DFT results

transition-state theory on RPBE//r2SCAN+rVV10 run on GaN(10-10), with one NH2 on each top Ga and one H on each top N, reaction N-H* + TiCl4 → N-TiCl3* + HCl (first ligand exchange), 0.99 nm² cell (remark: r2SCAN+rVV10 missed its lab check on barriers; a higher saddle may lie on the way; this method's largest rise lies between other states) finished: common logarithm of the rate coefficient in s⁻¹ for reaction from the adsorbed state at T = 100 °C = 3.7, common logarithm of the rate coefficient in s⁻¹ for reaction from the adsorbed state at T = 200 °C = 5.5, common logarithm of the rate coefficient in s⁻¹ for reaction from the adsorbed state at T = 300 °C = 6.7, common logarithm of the rate coefficient in s⁻¹ for reaction from the adsorbed state at T = 400 °C = 7.5
HISS run on hexagonal La₂O₃ (P3̄m1), lanthanum-site tin (Sn_La), μ_tot(q = 0) = 1 μB, μ_tot(q = -1) = 0 μB (remark: one charge is never the lowest (negative U); such barriers missed their lab check, and real ones can be far lower) finished: ΔEb for electron capture, q = 0 (classical, from potential energy curves along the configuration coordinate) = 0.31 eV, Marcus activation energy for electron capture by the defect in charge state 0 = 0.25 eV
r2SCAN ΔSCF on r2SCAN+rVV10 geometries run on clean Rh(111), C atom (bonded to 3 C and Ru) of intact adsorbed Ru(EtCp)2, θ = 1.01 nm⁻² (remark: its lab check passed, but had no case like this; partly dissociated, with a bond stretched by over 18%; a charge-transfer final state, so the main line may lie higher) finished: C 1s BE (vs. EF, one-point calibration to experiment) = 284.70 eV
DFT-r2SCAN run on amorphous In-Ga-Zn-O (In:Ga:Zn = 1:2:1), Zn atom (bonded to 4 O; to 5 O without the defect; 2.46 Å from the defect) at an O vacancy (charge +2; the missing O was bonded to 2 Ga and 2 Zn; nearest metals Ga at 2.1 Å, Zn at 2.2 Å, Zn at 2.5 Å, Ga at 2.6 Å and Ga at 3.4 Å) (remark: not checked against measurements; a learned potential made the glass; without the cell's charged background, about 0.2 eV higher per unit of positive charge; with the core hole its sign may differ) finished: initial-state Zn 1s binding energy relative to the average for zinc in the defect-free film = -0.05 eV, Zn 1s BE shift (initial state only, same atom, defective minus pristine) = 0.36 eV